Calculated properties

β-HgS (F-43m) by r²SCAN+rVV10 → E_form -0.20 eV/atom; vs lab value: formation enthalpy = -53.6 kJ/mol (black, cubic)
GdPSeS3 (No. 11) by r²SCAN+rVV10 → E_form -1.16 eV/atom
Si5O(PO4)6 (R-3) by DFT (r2SCAN) → E_form -2.60 eV/atom
Ni0.062Zn0.938O (No. 186), randomly mixed alloy by DFT (r2SCAN) → E_form -1.58 eV/atom
V3AsN (Cmcm) by DFT (r2SCAN) → E_form -0.86 eV/atom
Al17O21N3 (No. 1) by DFT (r2SCAN) → E_form -3.01 eV/atom
RbHg2NpBr8 (P-1) by r²SCAN+rVV10 → E_form -1.20 eV/atom
Ga0.75Cu0.25N (P63mc), random alloy by DFT (r2SCAN) → E_form -0.16 eV/atom
Ru0.267Ge0.733Te (No. 160), randomly mixed alloy by r²SCAN+rVV10 (remark: The cell didn't keep the structure that is given, since its atoms moved up to 1.8 Å from their sites and it was strained by 5%, so its values are those of a distorted form) → E_form 0.06 eV/atom
Y3Ir2 (I4/mcm) by DFT (r2SCAN) → E_form -0.82 eV/atom
KHg2(SO3)Cl3 (No. 36) by r²SCAN+rVV10 → E_form -1.28 eV/atom
Cr0.75Zn0.25Pt3 (Pm-3m), random alloy by DFT (r2SCAN) → E_form -0.35 eV/atom